We ran optB86b-vdW on the (10-10) surface of In2GaN3 [P-3m1] (8.3 Å film) and found that its electron work function is 5.24 eV.
When Li incorporated on the Ag sublattice (LiAg) in cubic LaAg₄Zn [No. 216] (1 in 16) is calculated with GGA-PBEsol, the average DOS within approximately ±0.4 eV of the Fermi level is 0.457 states/eV per atom.
We ran HSE06 on monoclinic BaV₂O₆ [No. 14] and found that its calculated minimum direct band gap is 3.625 eV.
We ran v2-sregTM on tetragonal SrCaSi₄ [No. 119] and found that its average DOS within approximately ±0.2 eV of the Fermi level is 0.271 states/eV per atom.
We ran LDA on a 2D sheet of orthorhombic ScSCl [No. 59] (2 layers) and found that its valence band maximum below the vacuum level is 6.87 eV.
We ran r²SCAN on a tetragonal IrCo₄Al₅(1 1 0) slab [No. 123] (8.1 Å film) and found that its mean nearest-neighbor separation is 2.426 Å, its separation of the film's two opposite outermost atomic planes is 6.362 Å and its minimum distance between any two atoms is 2.368 Å.
When an orthorhombic WRuCu₂Al₆(0 1 0) slab [No. 38] (8.5 Å film) is calculated with r2SCAN+SOC (remark: doubtful: it includes the strain energy of another functional's geometry), the specific surface energy is 1.47 J/m^2.
We ran r²SCAN on orthorhombic HfTa₄Ti₃Si₄ [No. 38] and found that its density ρ is 9.992 g cm⁻³, its mean nearest-neighbor separation is 2.600 Å, its lattice constant a is 5.042 Å, its lattice parameter b is 8.757 Å, its cell parameter along the c axis is 8.720 Å and its mean nearest-neighbour (NN) distance of titanium for a coordination number of 15 is 3.014 Å.
We ran r²SCAN on Hf incorporated on the Zr sublattice (HfZr) (4-fold site) in orthorhombic Zr₃TiO₈ [No. 42] (1 in 6) (remark: doubtful) and found that its substitutional energy is -0.30 eV.
When N incorporated on the S sublattice (NS) in triclinic Ba₂Se₃S [No. 1] (25% N) is calculated with PBEsol+SOC, the total magnetic moment per cell is 0.997 μ_B, the largest atomic spin magnetic moment is 0.437 μ_B and the maximum on-site orbital magnetic moment (absolute value) is 0.007 μ_B.
When a monoclinic Pd₄Au₃In₂(1 0 0) slab [No. 12] (8.3 Å film) is calculated with WC (remark: doubtful: it includes the strain energy of another functional's geometry), the specific surface energy is 1.40 J/m^2.
We ran r2SCAN+SOC on Zr3Ta2AlC2 [P3m1] and found that its average DOS within approximately ±0.2 eV of the Fermi level is 0.589 states/eV per atom.
We ran r²SCAN on CaLaPTe [R3m] and found that its calculated band gap is 1.15 eV.
When a neutral Be-on-Al antisite in Be4CoAl [F-43m] (48-atom cell, from the pure elements) is calculated with HSE06 (remark: doubtful: it includes the strain energy of another functional's geometry), the E_f is 1.27 eV.
We ran GGA-PBEsol on Al incorporated on the Fe sublattice (AlFe) in rhombohedral Fe₂O₃ [No. 167] (1 in 16) and found that its average DOS within approximately ±0.4 eV of the Fermi level is 0.693 states/eV per atom, its spin polarization near the Fermi level is -79.52 %, its total magnetic moment per cell is 15 μ_B and its largest atomic spin magnetic moment is 0.960 μ_B.
We ran PET-OMAD-S (machine-learned potential) on a neutral Ir-on-Sc antisite (14-fold site) in Sc3Ir2Cu [P4/mmm] (24-atom cell, from the pure elements) and found that its E_f is 1.60 eV.
When rhombohedral K₄CdP₂ [No. 166] is calculated with r2SCAN+D3(BJ) (remark: doubtful: it includes the strain energy of another functional's geometry), the enthalpy of formation is -0.46 eV atom⁻¹.
When monoclinic CaMgAg₂Au₃ [No. 5] is calculated with PET-OMAD-S (machine-learned potential), the isotropic shear modulus μ (Hill approximation) is 29.01 GPa, the E_Hill is 78.50 GPa, the ω_max(Γ) of the simulation cell is 293.2 cm^-1, the energy relative to the composition-weighted average of CaMgAg₅ and CaMgAu₅ in their I-4m2 forms is -35.74 meV/atom, the isotropic Poisson ratio (VRH) is 0.353 and the longitudinal acoustic velocity (polycrystalline average) is 3.420 km/s.
We ran r²SCAN on a tetragonal Ti₂NbCN₂(1 0 0) slab [No. 107] (6.1 Å film) and found that its average DOS within approximately ±0.2 eV of the Fermi level is 0.520 states/eV per atom.
When Br incorporated on the Se sublattice (BrSe) in orthorhombic MgCd₃SeTe₃ [No. 38] (1 in 4) is calculated with SOGGA11 (remark: doubtful: it includes the strain energy of another functional's geometry), the substitutional energy is 1.13 eV.
We ran r²SCAN on a (100) film of SrS3 (about 13 Å thick) and found that its EA is 3.86 eV.
We ran GGA-PBEsol on Cd incorporated on the In sublattice (CdIn) in hexagonal RaIn₂P₂ [No. 194] (1 in 12) (remark: doubtful: the moment doesn't fit the electron count, so bands are partly filled on this k-mesh) and found that its calculated gap between the highest occupied and lowest unoccupied levels is 0.000 eV.
We ran LDA on a neutral Ti-site vacancy (VTi) (next to 8 Al, 1 Ta and 3 Ti) in orthorhombic Ti₅TaAl₆ [No. 65] (36-atom cell, from the pure elements) (remark: doubtful: it includes the strain energy of another functional's geometry) and found that its E_f is 2.35 eV.
We ran HSE06 on the (100) surface of Ir7Rh3 [C2/m] (13.5 Å film) and found that its electron work function is 4.92 eV.
We ran HSE06 on a (101) film of WGe2 (about 12 Å thick, with Al for the outermost Ge) and found that its electron work function is 4.44 eV.
We ran r²SCAN on In2BiS [Fddd] and found that its mean atomic volume is 26.7 Å^3/atom.
We ran LDA on a neutral O interstitial in Ti4CSb2P [P-3m1] (32-atom cell) and found that its average DOS within approximately ±0.4 eV of the Fermi level is 0.583 states/eV per atom.
We ran r2SCAN+SOC on Cu incorporated on the Ni sublattice (CuNi) (next to 6 Au, 2 In and 3 Ni) in trigonal Ni₂AuIn₂ [No. 156] (1 in 12) and found that its average DOS within approximately ±0.4 eV of the Fermi level is 0.506 states/eV per atom.
When an orthorhombic Ir₅Pt(1 0 0) slab [No. 65] (5.8 Å film) is calculated with HSE06, the electron work function is 5.55 eV.
When monoclinic Pb₄SnSe₂Te₃ [No. 12] is calculated with r²SCAN, the enthalpy of formation is -0.51 eV atom⁻¹.
When monoclinic KIBr [No. 12] is calculated with MACE-MPA-0 (machine-learned potential), the compression modulus is 10 GPa.
When Al incorporated on the Ga sublattice (AlGa) in rhombohedral LaPd₂Ga [No. 166] (1 in 8) is calculated with MACE-MPA-0 (machine-learned potential), the substitutional energy is -0.19 eV.